{"formula": "unpassivated germanium (100) in the p(2×2) tilted-dimer structure", "case": "surface Ge atom (bonded to 3 Ge, and to C of the adsorbate; 0.5 Å below the adsorbate-free surface's top heavy atom) beside intact adsorbed acetylacetone (enol), coverage 0.78 per nm²", "xc": "r2SCAN ΔSCF on r2SCAN+rVV10 geometries", "remark": "a 3p hole stands in for the 3d one", "Ge 3d5/2 binding energy (referenced to the vacuum level of the adsorbate-free surface, calibrated to one measured line) [eV]": 33.73, "ΔBE(Ge 3d5/2) vs. the substrate peak [eV]": -0.07, "Ge 3d5/2 CLS in the initial-state approximation, relative to the substrate peak [eV]": -0.17, "final-state component of the Ge 3d5/2 CLS (referenced to the substrate line) [eV]": 0.10}